First-principles data

non-crystalline InGaZnO4, O atom (neighbours Ga at 1.79 Å (which has 4 O), Zn at 1.91 Å (4 O), Zn at 1.93 Å (4 O)), defect-free, melt-quenched sample 5, broadened by 1 eV, energy scale aligned to the experimental peak of ZnO / r2SCAN with half a core hole (remark: such values missed their lab check; a learned potential made the glass) / oxygen K-edge photoabsorption onset (defined by σ reaching 0.25 Mb): 531.94 eV / normalized first moment of the O K-edge XAS spectrum over 528–548 eV: 538.97 eV / position of the only O K-edge absorption peak: 537.6 eV